{"compound": "reaction Co(iPr-amd)2* → Co(iPr-amd)* + iPr-amd* on Co/Si-terminated CoSi(100) precovered with 10.2 H per nm²", "system": "1.56 nm² cell, iPr-amd: N,N'-diisopropylacetamidinate", "method": "harmonic transition-state theory on optB88-vdW//rev-vdW-DF2", "remark": "the same calculation in rev-vdW-DF2 missed its lab check on clean surfaces' barriers; only an estimate, as no saddle converged; may be too fast, as any rise to the separated fragments isn't counted", "log10 of the probability of reaction per impinging gas molecule at 300 °C, provided the layer does not block it": 0.0}
{"compound": "the reaction Rh(acac)3* → Rh(acac)2* + acac* on Rh(111) precovered with 11.4 Al per nm²", "system": "1.57 nm² cell, acac: acetylacetonate", "method": "harmonic transition-state theory on r2SCAN+rVV10//rev-vdW-DF2", "remark": "the same calculation in rev-vdW-DF2 missed its lab check on clean surfaces' barriers; the layer has a lower arrangement that the search missed; the barrier may be far too high, as the path may not begin at the reactant's lowest pose; the search may have missed a lower arrangement of the layer; the path may rise further; only an estimate, as no saddle converged; the slab's lower magnetic state isn't used; may be too fast, as any rise to the separated fragments isn't counted; further bonds break past the saddle", "log10 of the probability of reaction per surface impingement from the gas at 300 °C": -2.6}
{"compound": "surface reaction H2O* → OH* + H* on the (0001) face of ruthenium at an initial methylcyclopentadienyl (MeCp) coverage of 1.9 nm⁻²", "system": "simulation cell of 1.59 nm² in the surface plane", "method": "harmonic transition-state theory on optB88-vdW//rev-vdW-DF2", "remark": "the same calculation in rev-vdW-DF2 missed its lab check on clean surfaces' barriers; any barrier to entering the layer is left out", "log10 of the probability of reaction per impinging gas molecule at 300 °C, provided the layer does not block it": -2.8}
{"compound": "conversion of adsorbed Ir(acac)3 into adsorbed Ir(CH3C(O)CC(CH3)O)(acac)2 plus adsorbed H on Ir(111) covered beforehand with 3.1 C2H5 per nm²", "system": "1.61 nm² cell, acac: acetylacetonate", "method": "harmonic transition-state theory on RPBE//rev-vdW-DF2", "remark": "the barrier may be too high, as the path starts above the reactants' lowest state; any barrier to entering the layer is left out; may be too fast, as any rise to the separated fragments isn't counted", "log10 of the probability of reaction per impinging gas molecule at 300 °C, provided the layer does not block it": -48.3}